According to DFT-LDA, a 4-layer stack of InSe in AbbA BaaB AbbA BaaB stacking (sites lettered from the bottom, anions in capitals) (remark: not checked against measurements) has a lattice constant (fixed at the monolayer value) of 3.951 Å, a ΔV (top vacuum − bottom vacuum) of 0.0 mV and a 2D polarization Pz (+z upward, normal to the layers) of 0.000 pC/m.
At the rev-vdW-DF2 level, an 8-layer MoS2 nanosheet with atomic planes ordered AbA BcB CaC AbA BcB CaC AbA BcB from bottom to top (sites lettered from the bottom, anions in capitals) (remark: not checked against measurements) shows a lattice constant (fixed at the monolayer value) of 3.163 Å, an interlayer binding energy Eb per interface of 22.67 meV Å⁻², a ΔV (top vacuum − bottom vacuum) of -443.4 mV and a 2D polarization Pz (+z upward, normal to the layers) of -3.926 pC/m.
According to DFT-LDA, a bilayer of α-In2Se3 (fourfold side down) sliding from AbBcA BaAcB to AbBcA CbBaC stacking (sites lettered from the bottom, anions in capitals) (remark: not checked against measurements; a layer's own planes slip at some shifts, so it may keep its form only by symmetry) has a lattice constant (fixed at the monolayer value) of 3.982 Å.
According to rev-vdW-DF2, a 5-layer stack of WSe2 in AbA CaC AbA BcB CbC stacking (sites lettered from the bottom, anions in capitals) (remark: not checked against measurements) has a lattice constant (fixed at the monolayer value) of 3.299 Å, an interlayer binding energy Eb per interface of 22.63 meV Å⁻², a ΔV (top vacuum − bottom vacuum) of -53.4 mV and a 2D polarization Pz (+z upward, normal to the layers) of -0.473 pC/m.
At the r2SCAN+rVV10 level, a 5-layer stack of WS2 in AbA CaC AbA BaB AcA stacking (sites lettered from the bottom, anions in capitals) shows a lattice constant (fixed at the monolayer value) of 3.173 Å.
According to optB86b-vdW, a 4-layer stack of BN in Ab Bc Ab Bc stacking (sites lettered from the bottom, anions in capitals) (remark: not checked against measurements) has a lattice constant (fixed at the monolayer value) of 2.510 Å, an interlayer binding energy Eb per interface of 25.34 meV Å⁻², a ΔV (top vacuum − bottom vacuum) of 139.3 mV and a 2D polarization Pz (+z upward, normal to the layers) of 1.233 pC/m.